Simulation summary

We ran r2SCAN on orthorhombic CaDy2Ta2WN6 [Pnma] and found that its shear modulus μ is 145 GPa and its Young's modulus E is 356 GPa. We ran r2SCAN on hexagonal Ti4CAs3 [P63/mmc] and found that its magnetic moment is 0.2 Bohr magnetons per atom. We ran r2SCAN on Sr3LaTi4N8 [Pmm2] and found that its heat of formation is -1.6 eV per atom. When tetragonal Ni3Sb [I4/mmm] is calculated with r2SCAN, the highest magnetic moment on any atom is 0.18 μ_B, the magnetisation μ0M is 0.00 T and the absolute value of the spin polarization at EF is 6 %.